Calculated properties

Crystal & Case & Functional & Remark & ¹⁷O QCC (C_Q) [MHz] & Electric-field-gradient (EFG) asymmetry η \\
\hline
amorphous InGaZnO4 of low density (4.75 g/cm³) & O atom (bonded to 1 In and 3 Zn; 3.95 Å from the defect) at interstitial H (charge -1; as a hydroxyl; nearest metals Zn at 2.4 Å, In at 2.6 Å, In at 2.6 Å, In at 2.9 Å and Zn at 3.2 Å) & r²SCAN & such values missed their lab check; a learned potential made the glass; it may ionize in a larger cell; metals trap two of the electrons, and in HSE06 such forms are almost never as stable as charge +1 & 3.88 & 0.75 \\